{"compound": "KNa3SiO4", "space_group": "P-1", "method": "r2SCAN meta-GGA", "ρ [g cm⁻³]": 2.72, "energy relative to the most stable decomposition products [meV/atom]": 1, "atomization energy per atom [eV/atom]": 4.50}
{"compound": "Al7GaLa8O24(110) slab", "space_group": "Pm-3m", "method": "r2SCAN meta-GGA", "remark": "may be polar", "surface energy per unit area [J m⁻²]": 4.1}
{"compound": "CaSnTe2", "space_group": "I41/amd", "method": "r²SCAN+rVV10", "formation enthalpy [eV/atom]": -1.1}
{"compound": "Au7Li(112) slab", "space_group": "I4/mmm", "method": "r2SCAN meta-GGA", "surface energy per unit area [J m⁻²]": 0.9}
{"compound": "SrLiP", "space_group": "P4/nmm", "method": "HSE06 hybrid DFT", "calculated electronic band gap [eV]": 1.5}
{"compound": "Ga13Cs3As10", "space_group": "R-3", "method": "r²SCAN+rVV10", "ρ [g cm⁻³]": 5.42, "energy relative to the most stable decomposition products [meV/atom]": 36, "atomization energy per atom [eV/atom]": 3.19}
{"compound": "Ni2Cu4C", "space_group": "P-3m1", "method": "r2SCAN meta-GGA", "weighted surface energy γ̄ (Wulff shape) [J m⁻²]": 0.45, "area fraction of the dominant facet family in the Wulff shape [%]": 84, "flatness of the equilibrium crystal shape": 9.58, "Wulff shape elongation": 1, "sphericity (Wulff construction)": 0.44}
{"compound": "CsBa6Zr7O21", "space_group": "P2/m", "method": "r2SCAN meta-GGA", "ρ [g cm⁻³]": 6.12, "energy relative to the most stable decomposition products [meV/atom]": 27, "atomization energy per atom [eV/atom]": 6.65, "electronic density of states at the Fermi level N(EF) [per eV per atom]": 0.32}
{"compound": "Zr10Mg9LiN20", "space_group": "I-4", "method": "r2SCAN meta-GGA", "K0 [GPa]": 192}
{"compound": "MgRbBO3", "space_group": "C2/m", "method": "r²SCAN+U, scaled to measurement", "r²SCAN+U emission energy Eem of Mn²⁺ [eV]": 2.23}
{"compound": "Zr9O2N4(01-14) slab", "space_group": "P-3c1", "method": "r2SCAN meta-GGA", "work function φ [eV]": 3.0}
{"compound": "V9S11", "space_group": "C2/m", "method": "HSE06 hybrid DFT", "calculated direct gap Eg^dir [eV]": 0.58}
{"compound": "BiAlB2O6", "space_group": "R-3", "system": "V_{O}^{×}", "method": "r²SCANh", "vacancy-induced change in total magnetic moment [μ_B]": 0.00}
{"compound": "B-Nb2O5", "observed": "Nb2O5 (phase not stated): band gap 3.4 eV (approximate)", "method": "HSE06 hybrid DFT", "calculated electronic band gap [eV]": 4.0}
{"compound": "Au5Pd12La2", "space_group": "R-3m", "method": "r2SCAN meta-GGA", "ρ [g cm⁻³]": 12.42, "energy relative to the most stable decomposition products [meV/atom]": 46, "atomization energy per atom [eV/atom]": 4.30, "electronic density of states at the Fermi level N(EF) [per eV per atom]": 0.49}
{"compound": "Ba4Zr3TeO12", "space_group": "Im-3m", "method": "r2SCAN meta-GGA", "ρ [g cm⁻³]": 6.25, "atomization energy per atom [eV/atom]": 6.21}
{"compound": "Li3Ba5Ag2Te5F5", "space_group": "P-4m2", "method": "HSE06 hybrid DFT", "bandgap calculated with spin–orbit coupling (SOC) [eV]": 2.69, "ρ [g cm⁻³]": 5.51, "energy relative to the most stable decomposition products [meV/atom]": 28}
{"compound": "In2LaSrAs3", "space_group": "P3m1", "method": "r²SCAN+rVV10", "formation enthalpy [eV/atom]": -1.1}
{"compound": "Ti6Sn2H", "space_group": "I4/mmm", "method": "r2SCAN meta-GGA", "total magnetic moment per atom [μ_B/atom]": 0.0}
{"compound": "NiBF5", "space_group": "P-1", "method": "r²SCAN+U+rVV10", "total magnetic moment per atom [μ_B/atom]": 0.0}
{"compound": "In2TeS4", "space_group": "I4/m", "method": "r²SCAN+rVV10", "calculated electronic band gap [eV]": 1.9}
{"compound": "Au3Mg2SbO6", "space_group": "C2/m", "method": "HSE06 hybrid DFT", "calculated electronic band gap [eV]": 1.5}
{"compound": "AuHf2P3O12", "space_group": "C2", "method": "r2SCAN meta-GGA", "shear modulus μ [GPa]": 47, "Young's modulus of elasticity [GPa]": 124}
{"compound": "Sn3Mg5SrN8", "space_group": "P1", "method": "r2SCAN meta-GGA", "volume [Å^3/atom]": 15}